- beryllium cadmium mercury telluride BeCd2Hg3Te6 [P3m1]: PBEsol elastic constant C44 13.58 GPa, VRH Poisson's ratio 0.347, longitudinal sound speed in the polycrystalline material 3.024 km/s, shear sound speed (polycrystalline) 1.463 km/s, Debye temperature (elastic) 153.7 K
- strontium titanium niobium oxide Sr2TiNbO6 [I4/m], uniaxial strain ε = +1% along [110]: vdW-DF2 DOS within ~0.2 eV of E_F 0.230 states/eV per atom
- strontium aluminum palladium germanide SrAlPdGe2 [I-4m2]: PBEsol product of resistivity and electron mean free path along the c direction 27.03 10⁻¹⁶ Ω m²
- SrPdGa intermetallic [P-6m2]: vdW-DF3-opt1 (remark: doubtful: it includes the strain energy of another functional's geometry) formation energy -0.67 eV per atom
- strontium lanthanum iron oxide SrLaFe2O6 [Fm-3m]: r²SCAN formation energy -2.52 eV per atom
- tin oxide SnO [P63mc]: r2SCAN+rVV10 calculated VBM–CBM gap 1.30 eV [measured: SnO (P4/nmm): band gap = 0.7 eV]
- tantalum cobalt carbide Ta8Co3C [P422]: OFR2 (remark: doubtful: it includes the strain energy of another functional's geometry) formation energy -0.19 eV per atom
- Ga4NP2As [Amm2]: r²SCAN mean atomic volume 18.4 Å^3/atom
- scandium rhodium germanide Sc2Rh3Ge [R-3m]: r2SCAN+SOC mean atomic volume 16.2 Å^3/atom
- magnesium cadmium selenide MgCdSe2 [Cm]: LDA calculated VBM–CBM gap 1.40 eV
- titanium aluminum tin carbide Ti4AlSnC2 [P-6m2]: r²SCAN calculated density 5.217 g/cc, average nearest-neighbor distance 2.319 Å, lattice constant a 3.110 Å, cell length c 13.72 Å, ⟨d⟩ from the Ti site to its 3 NNs 2.121 Å
- ZrNi2Cu intermetallic [P4/mmm], in the unit cell of TiNi2Cu: r²SCAN in-plane ρλ product 12.42 10⁻¹⁶ Ω m², product of resistivity and electron mean free path along the c direction 26.82 10⁻¹⁶ Ω m²